{"formula": "Rh3Zn2Al", "sg": "Cmmm", "case": "(010) surface, 18.9 Å film", "xc": "optB88-vdW", "average DOS within approximately ±0.2 eV of the Fermi level [states/eV per atom]": 0.399}
{"formula": "tetragonal manganese aluminum silicide (MnAlSi)", "sg": "P4/nmm", "xc": "hybrid DFT (HSE06)", "average DOS within approximately ±0.2 eV of the Fermi level [states/eV per atom]": 0.296, "spin polarisation of the electronic states near the Fermi level [%]": 26.61, "maximum spin magnetic moment on a single atom [μ_B]": 2.818}
{"formula": "monoclinic intermetallic Ag₂Cu₃Al₂", "sg": "C2/m", "case": "(001) surface plane, 6.9 Å slab", "xc": "vdW-DF2", "average DOS within approximately ±0.2 eV of the Fermi level [states/eV per atom]": 0.287}
{"formula": "zirconium tantalum silicide (ZrTaSi)", "case": "slab model of the (001) surface, approximately 7 Å thick, indexed in the ordered unit cell, with Hf on the outermost Zr sites", "xc": "HSE03+SOC", "average DOS within approximately ±0.2 eV of the Fermi level [states/eV per atom]": 0.462}